First-principles data

At the DFT-r2SCAN level, an added Co atom in a-AlN (charge state -1, ground-state site in each structural model, averaged over models) (remark: this method missed its lab check; a learned potential made the glass) shows a shortest Co–X distance (X = any atom) of 2.03 Å.

According to DFT-r2SCAN, an added Co atom in a-As<sub>2</sub>Se<sub>3</sub> (charge state +2, ground-state site in each structural model, averaged over models) (remark: this method missed its lab check; a learned potential made the glass; the guest binds to a flaw of the glass in some cells) has a shortest Co–X distance (X = any atom) of 2.34 Å.

At the DFT-PBEsol level, Co on Nb's site at the 1/2⟨111⟩ edge dislocation in cubic Nb [Im-3m] (b = 1/2⟨111⟩, ξ ∥ ⟨112⟩, (110) glide plane, defect repeated periodically every 8.0 Å along the line) shows a bulk value of the shortest Co bond length of 2.76 Å and a Löwdin charge of Co in the bulk of 0.38 e.

At the DFT-r2SCAN level, an extra Co atom in amorphous SiO2 with one OH group to six Si (charge 0, mean over cells' lowest sites) (remark: this method missed its lab check; the glass is a bond-switching model) shows a shortest Co–X distance (X = any atom) of 1.74 Å.

At the DFT-r2SCAN level, an extra Co atom in amorphous TeO2 (charge 0, mean over cells' lowest sites) (remark: this method missed its lab check; a learned potential made the glass) shows a shortest Co–X distance (X = any atom) of 1.90 Å.

According to DFT-r2SCAN, an extra Co atom in amorphous GeSe (charge 0, mean over cells' lowest sites) (remark: this method missed its lab check; a learned potential made the glass; an electronic state is unsure) has a shortest Co–X distance (X = any atom) of 2.29 Å.

At the DFT-r2SCAN level, an added Co atom in a-SrTiO<sub>3</sub> (charge state +2, ground-state site in each structural model, averaged over models) (remark: this method missed its lab check; a learned potential made the glass) shows a shortest Co–X distance (X = any atom) of 1.92 Å.